Task: estimate the DFT (PBEsol) result for the band of the antisymmetric deformation of CH3 bonded to Si (2 modes per cell) at the reacting site after the step SiH3CH3(g) → SiH2CH3* + H* (at neighbouring atoms of two dimers in one row (bare Si and bare Ge)) on clean 2×1-reconstructed Si(001) surface (lateral cell size 2.4 nm²) (remark: not checked against measurements; the product may have lower forms).
Answer: out-of-plane IR intensity per cell 0.0 km/mol

Task: estimate the DD-RSH-CAM result for C on O's site in HfZrO4 (space group P-1) (an ordered alloy, on the 2i site with 1 Hf + 2 Zr + 1 O neighbours at a mean 2.20 Å).
Answer: minimum C–O interatomic distance in charge state +6 1.26 Å, Δr(C) from the lattice site, q = +6 2.48 Å, minimum C–O interatomic distance in charge state +4 1.28 Å, Δr(C) from the lattice site, q = +4 1.14 Å, minimum C–O interatomic distance in charge state +3 1.36 Å and Δr(C) from the lattice site, q = +3 1.00 Å

Task: estimate the HSE06 hybrid DFT result for a Ge–vacancy defect pair (Ge<sub>Ga</sub>–Va<sub>Ga</sub>) in beta-gallium(III) oxide (space group C2/m, No. 12) (charge -1, spin 1/2, on the Ga site with 4 O at a mean 1.84 Å and the Ga site with 4 O at a mean 1.84 Å, about Cs symmetry, nucleus: Ga with 6 O at 1.91 to 2.05 Å, 2.05 Å from the atom with the most spin, mean of 2 alike) (remark: this charge is never the stable one; the isotropic part lacks core polarization).
Answer: isotropic hyperfine parameter a(⁶⁹Ga) -84.5 MHz and ⁶⁹Ga anisotropic hyperfine parameter b (A∥ = a + 2b) 1.30 MHz

Q: What does PBEsol ΔSCF on r²SCAN+rVV10 geometries give for a C atom (in C12H34HfN4; bonded to 2 H, N and C; one of 4 alike) of reacted Hf(NEtMe)4 (turned into C12H34HfN4 (with H2 from the slab, on O)) on α-cristobalite SiO2(101) with 4.9 single silanols per nm² (coverage 0.61 per nm²) (remark: not checked against measurements; other products may be lower)?
A: The C 1s binding energy shift relative to C bonded to 2 H, N and C in gas-phase Hf(NEtMe)4 is 0.97 eV.

Q: What does RPBE//rev-vdW-DF2 give for the reaction SiH2N(C(CH3)(NCH3))(CH3)* → Me-amd* + SiH2* on Si-terminated MnP-type RhSi(011) (axes b < a < c) (Me-amd: N,N'-dimethylacetamidinate)?
A: The E<sub>TS</sub> − E<sub>IS</sub>, with the adsorbed reactant as initial state is 0.68 eV.

Task: estimate the r²SCAN on r²SCAN+rVV10 geometries result for a Mo atom (bonded to 2 O and 2 Cl, and to 2 O of the surface) of intact adsorbed MoO2Cl2 on a-HfO<sub>2</sub> functionalized with OH at 6.7 groups/nm² (at a coverage of 0.84/nm²) (remark: one small patch, and a learned potential made the glass).
Answer: Mo Bader charge (ground state) 2.62 e

Task: estimate the r²SCAN+rVV10 result for atomic H adsorbed on hydroxylated bixbyite In2O3(111), with 3.4 bridging OH per nm² (coverage 0.56 per nm²) (remark: a self-trapped state could be lower; the gap nearly closes, so it's sensitive to the cell and method).
Answer: shortest bond from adsorbate H to surface O 0.97 Å

Q: What does TASK on r²SCAN geometries give for ZnO (P63mc) with Ga on 2.78% of the Zn sites (1.2×10²¹ cm⁻³) (periodic array of neutral dopants, at the undoped r2SCAN lattice, no spin-orbit coupling) (remark: not checked against measurements)?
A: The doping-induced valence band edge shift (aligned at the host cores) is -0.027 eV, the band-unfolding weight of the VBM state is 92 %, the Ga contribution to the valence band maximum is 0.1 %, the ΔE<sub>C</sub> on doping (host-core aligned) is -0.134 eV, the Bloch character retained by the conduction band edge is 99 % and the proportion of the CBM wavefunction residing on Ga is 2.7 %.